First-principles data

| Crystal | System | Functional | Remark | Result |
|---|---|---|---|---|
| amorphous W<sub>64</sub>B<sub>20</sub>N<sub>16</sub> with one W atom replaced by B | mean over sites | RPBE on r²SCAN geometries | not checked against measurements; a learned potential made the glass; only 1 site gave a value; sites were chosen for an easy hop of the host's atom | energy gained on bringing a W vacancy from far away to a neighbouring site 0.16 eV; vacancy-hop activation energy relative to W self-diffusion (migration barrier difference minus binding energy) 0.12 eV |
| amorphous Ru<sub>46</sub>W<sub>28</sub>N<sub>26</sub> with one W atom replaced by Mg | mean over sites | DFT (r2SCAN) | not checked against measurements; a learned potential made the glass; only 2 sites gave a value; sites were chosen for an easy hop of the host's atom | energy gained on bringing a W vacancy from far away to a neighbouring site -0.30 eV; migration energy for exchange with a neighbouring W vacancy 0.20 eV; vacancy-hop activation energy relative to W self-diffusion (migration barrier difference minus binding energy) -0.80 eV |
| amorphous W<sub>4</sub>N with one W atom replaced by Hf | mean over sites | RPBE on r²SCAN geometries | not checked against measurements; a learned potential made the glass; only 2 sites gave a value; sites were chosen for an easy hop of the host's atom | energy gained on bringing a W vacancy from far away to a neighbouring site 0.46 eV; vacancy-hop activation energy relative to W self-diffusion (migration barrier difference minus binding energy) -1.33 eV |